Computed values

crystal  symmetry  system  functional  remark  result
gas-phase dissociative ionization e⁻ + RuCp(SiH3)(CO) → RuCp(CO) + SiH3⁺ + 2 e⁻  -  -  r2SCAN-D4//ωB97X-D3(BJ)  not checked against measurements  Eth (thermochemical, 0 K) 11.73 eV
diamond cubic Si  Fd-3m  Te on Si's site next to a vacancy of Si, net spin 1 μB at charge -1 and 0 μB at charge -2  HISS  it has rearranged away from the named sites; such values missed their lab check  lattice relaxation energy in charge state -1, starting from the relaxed structure of charge state -2 0.41 eV; lattice relaxation energy in charge state -2, starting from the relaxed structure of charge state -1 0.26 eV
aqueous [Cr(OH)(H2O)5]²⁺ ion  -  octahedral, quartet  B3LYP-D4/C-PCM with no outer waters  -  Cr–OH bond length 1.850 Å; shortest chromium–water bond length 2.021 Å; maximum Cr–O(water) bond length 2.077 Å
clean Si0.75Ge0.25(001)-2×1  -  band of the rock of SiH2 bonded to two Si (mixed with the wag of H bonded to two Si; motion of the slab's own bonds; the higher in wavenumber of 2 such; one mode per cell) at the reacting site after the step Si2H6(g) → Si2H5* + H* (at the two atoms of one dimer (bare Si and bare Si)), 2.4 nm² cell  PBEsol  the product may have lower forms  band position (harmonic approximation) 462 cm^-1